First-principles data

## GaRbCl3 (space group C2/m)
GGA-PBEsol results
me*: 0.91 m₀

## BaNa4As2 (space group R-3m)
GGA-PBEsol results
me*: 0.08 m₀

## AlIn3SbAs3 (space group Pmm2)
TASK results
me*: 0.06 m₀

## InSrNaF6 (space group P312)
MS-PBEl results
me*: 0.66 m₀

## NiLaSb (space group F-43m)
LDA (VWN) results
me*: 0.52 m₀

## Ge4SSeTe2 (space group R3m)
r²SCAN+rVV10+SOC results
remark: doubtful: the gap is so narrow that the bands may be inverted
me*: 0.21 m₀

## AuAs3O8 (space group C2/m)
r²SCAN results
me*: 0.61 m₀

## Sr2SCl2 (space group P-3m1)
rev-vdW-DF2 results
me*: 0.58 m₀

## RhMnTiGe (space group F-43m)
r²SCAN results
me*: 3.03 m₀

## IrHfLiGe (space group F-43m)
LAK results
me*: 0.54 m₀

## Ga2InSb2P (space group Cmc21)
AK13 results
me*: 0.07 m₀

## Rh2SbAsSe2 (space group P21)
TM results
me*: 0.44 m₀

## Pb2SnO6 (space group C2/m)
HSE results
me*: 0.22 m₀

## SnCs2F3Br (space group I4mm)
GGA-PBEsol results
remark: doubtful
me*: 0.54 m₀

## Al5As3Sb2 (space group Imm2)
r²SCAN results
me*: 0.33 m₀

## Li2Na2K4TeSe3 (space group Fmm2)
GGA-PBEsol results
me*: 0.24 m₀

## InScO3 (space group R-3)
GGA-PBEsol results
me*: 0.43 m₀

## BaSrAsBr (space group R3m)
GGA-PBEsol results
me*: 0.58 m₀

## Ga2InBAsP3 (space group Cm)
HSE results
remark: doubtful
me*: 0.21 m₀

## ZnMgGeSeS3 (space group P1)
WC results
me*: 0.23 m₀

## half-Heusler GaPtTa
GGA-PBEsol results
me*: 0.19 m₀

## Au4K2Rb2Se3S (space group Imm2)
TASK results
me*: 0.46 m₀

## RuYCsH6 (space group F-43m)
N12 results
remark: doubtful
me*: 2.06 m₀

## Al4AsSb3 (space group Amm2)
TASK results
me*: 0.21 m₀